Computed values

Task: estimate the r²SCAN+rVV10 result for monoclinic RbBaTaO4 (rubidium barium tantalum oxide) in P21/m.
Answer: Vzz(Rb) -8.36 ×10²¹ V/m², EFG asymmetry (Rb) 0.16, Rb quadrupolar coupling magnitude 27.0 MHz, position of the highest-frequency peak in the rubidium NQR spectrum 13.5 MHz, Vzz(Ba) -8.91 ×10²¹ V/m² and EFG asymmetry (Ba) 0.57

Q: What does r²SCAN+rVV10 give for triclinic C15H15NO5 in P-1?
A: The Vzz(N) is 3.79 ×10²¹ V/m², the EFG asymmetry (N) is 0.65, the N quadrupolar coupling magnitude is 1.87 MHz and the position of the highest-frequency peak in the nitrogen NQR spectrum is 1.71 MHz.

Task: estimate the r2SCAN meta-GGA result for orthorhombic Mn-Co-In compound MnCo6In5 in Cmmm.
Answer: Vzz(Mn) 0.14 ×10²¹ V/m², EFG asymmetry (Mn) 0.64, Mn quadrupolar coupling magnitude 1.14 MHz and position of the highest-frequency peak in the manganese NQR spectrum 0.320 MHz

Task: estimate the r2SCAN meta-GGA result for hexagonal Ca2 I1 N1 in P63/mmc.
Answer: Vzz(Ca) 2.14 ×10²¹ V/m², EFG asymmetry (Ca) 0.00, Ca quadrupolar coupling magnitude 2.11 MHz, position of the highest-frequency peak in the calcium NQR spectrum 0.453 MHz, Vzz(N) 0.81 ×10²¹ V/m² and EFG asymmetry (N) 0.00